Simulation summary

Q: What does HSE06 on r²SCAN geometries give for an O atom (bonded to 3 In and 1 Zn; 3.96 Å from the defect) at interstitial H (charge -1; as a hydroxyl; nearest metals Ga at 2.4 Å, In at 2.5 Å, In at 2.8 Å, In at 3.2 Å and Zn at 3.3 Å) in a-InGaZnO₄ cooled at a rate of 3 × 10¹² K/s (remark: such values missed their lab check; a learned potential made the glass; it may ionize in a larger cell; metals trap two of the electrons, and in HSE06 such forms are almost never as stable as charge +1; includes a lasting rearrangement of the glass)?
A: The oxygen-17 quadrupolar coupling C_Q is 5.03 MHz.